According to DFT (PBEsol), Fe substituting for V (site 2 of 2) in V4AuC2S (P-6m2) (1 in 16) has a substitution energy E_sub of 1.36 eV. According to r²SCAN+D4, a neutral I vacancy (next to 1 I and 3 Sr) in SrI4 (P-1) (30-atom cell) has a cell spin magnetic moment of 1 μB and a highest spin moment of any atom of 0.432 μB. According to AM05+SOC, La2Ce4CoSn2 (Amm2) (remark: doubtful: it includes the strain energy of another functional's geometry) has an energy of mixing ΔE_mix (reference states: La6CoSn2 and Ce6CoSn2, both in space group P-62m) of 32.88 meV atom⁻¹. According to DFT (PBEsol), a substitutional Zn impurity at the In site (Zn(In)) in AgInSe2 (AISe) (R-3m) (1 out of 7) has a substitution energy E_sub of 0.65 eV. At the rev-vdW-DF2 level, a neutral Hf vacancy (V(Hf)) in K2HfTaO6 (Fm-3m) (pure-element reservoirs, 40-atom supercell) (remark: doubtful: it includes the strain energy of another functional's geometry) shows a formation energy of 18.34 eV. According to DFT (PBEsol), a (110)-oriented Au8Ag surface (I4/mmm) (18.3 Å thick) (remark: doubtful) has a near-Fermi-level density of states (DOS, window half-width ≈ 0.2 eV) of 0.255 states/eV per atom. At the DFT (PBEsol) level, Nb6Zr2VCr3 (Cmmm) shows a mean separation ⟨d⟩ between zirconium and its 8 closest neighbors of 2.886 angstrom. According to PBEsol+U, a neutral K vacancy (V(K)) (8-fold site) in K3CrO8 (I-42m) (24 atoms/cell) (remark: doubtful: the moment doesn't fit the electron count, so bands are partly filled on this k-mesh) has a calculated largest gap near E_F of 2.027 eV and a calculated HOMO-LUMO gap of 0.000 eV. At the r²SCAN+SOC level, Ta4V4Pd (Cm) (remark: doubtful: it includes the strain energy of another functional's geometry) shows an energy of mixing ΔE_mix (reference states: Ta8Pd and V8Pd, both in space group I4/mmm) of 24.78 meV atom⁻¹. According to OFR2, neutral interstitial Sb (Sb(i)) in ScSb (scandium monoantimonide) (P6_3/mmc) (Sb-rich environment, 32 atoms per supercell) (remark: doubtful: it includes the strain energy of another functional's geometry) has a formation energy of 2.34 eV. At the DFT (PBEsol) level, the (11-20) surface of Ga3AlAs3Sb (R3m) (6.1 Å film) shows a VBM depth below vacuum of 4.98 eV. At the PET-MAD-S 1.6 (machine-learned potential) level, LaPd6Te2 (I4mm) shows a lowest zone-center optical phonon frequency (negative if imaginary) of 38.57 cm⁻¹. According to r2SCAN meta-GGA, LaPdSi (P2_13) has a near-Fermi-level density of states (DOS, window half-width ≈ 0.4 eV) of 0.507 states/eV per atom. At the r2SCAN meta-GGA level, neutral Zn on the Mg site (Zn(Mg)) (site 3 of 3) in Mg5ZnO6 (P4/mmm) (pure-element reservoirs, 48-atom supercell) shows a formation energy of 2.89 eV. At the r2SCAN meta-GGA level, the (10-10) surface of Ti2CuAl3 (P63/mmc) (13.3 Å film) shows a net spin moment of 0.30 μ_B/atom. At the WC level, Pt2Te3 (R-3m) shows a near-Fermi-level density of states (DOS, window half-width ≈ 0.4 eV) of 0.342 states/eV per atom. At the HSE06 hybrid DFT level, neutral Sn on the Ti site (Sn(Ti)) in Ba3Ti2SnO9 (Cmm2) (pure-element reservoirs, 30-atom supercell) shows a formation energy of 5.03 eV. According to r²SCAN+SOC, a neutral Zn vacancy (V(Zn)) in Ir2Zn2Ga (P4/mbm) (30 atoms/cell) has a near-Fermi-level density of states (DOS, window half-width ≈ 0.4 eV) of 0.201 states/eV per atom. At the DFT (PBEsol) level, a (101) thin film of SrNi2Ga2 (about 12 Å thick, orientation given in the ordered crystal's axes, with indium in place of the outermost gallium) (remark: doubtful) shows a near-Fermi-level density of states (DOS, window half-width ≈ 0.2 eV) of 0.567 states/eV per atom. According to MACE-MPA-0 (machine-learned potential), Cd5STe2Se2 (C2/m) has a volume per atom of 25.3 Å^3/atom. At the v2-sregTM level, PtSe2 (platinum(IV) selenide) (R-3m) (remark: doubtful: the gap is so narrow that the bands may be crossed or inverted) shows a calculated direct gap E_g,dir of 0.655 eV. According to HSE06 hybrid DFT, Ni2Fe2CoPd2 (Pm) has a calculated bandgap energy of 0.00 eV. According to HSE06 hybrid DFT, P substituting for N (site 1 of 5) in TaW3MoN5 (P3m1) (1 in 20) has a substitution energy E_sub of 0.93 eV. According to DFT (PBEsol), a (100)-oriented CaIrCoSi2 surface (I-4m2) (5.9 Å thick) has a near-Fermi-level density of states (DOS, window half-width ≈ 0.2 eV) of 0.774 states/eV per atom.